transition-state theory on r2SCAN+rVV10 predicts that the reaction O-H* + Ru(EtCp)2 → O-Ru(EtCp)* + EtCpH (Ru(EtCp)2 = bis(ethylcyclopentadienyl)ruthenium) at a full inhibitor layer of (dimethylamino)trimethylsilane (bound by SiMe3(NMe2) + H* → SiC3H9* + C2H7N; 3.4 per nm²), less one molecule per cell, on amorphous InGaZnO4 with 6.9 OH per nm² (1.16 nm² cell, gas at 10 Pa) (remark: not checked against measurements; one patch of a glass that a learned potential made; the slab has a lower form; with estimated vibrations) has a log10(net TOF / s⁻¹) at 150 °C, without competing reactions of -41.9, a log10(net TOF / s⁻¹) at 250 °C, without competing reactions of -34.2 and a log10(net TOF / s⁻¹) at 350 °C, without competing reactions of -29.0.
transition-state theory on r2SCAN+rVV10 predicts that the reaction Hf(NMe2)4 → HfC8H24N4(H)* (in which the surface's O-H bond parts, with what it took from the surface in brackets; Hf(NMe2)4 = tetrakis(dimethylamido)hafnium) at a full inhibitor layer of trimethoxy(phenyl)silane (bound by SiPh(OMe)3 + H* → SiC8H11O2* + CH4O; 2.5 per nm²), less one molecule per cell, on amorphous HfO2 with 6.7 OH per nm² (1.19 nm² cell, gas at 10 Pa) (remark: not checked against measurements; a product has no bond to the surface, and might desorb; one patch of a glass that a learned potential made; the product can fall back, so it assumes a further step that takes 1 s; the reference layer relaxed to a lower form; with estimated vibrations) has a log10(net TOF / s⁻¹) at 150 °C, without competing reactions of -16.0, a log10(net TOF / s⁻¹) at 250 °C, without competing reactions of -17.0 and a log10(net TOF / s⁻¹) at 350 °C, without competing reactions of -17.6.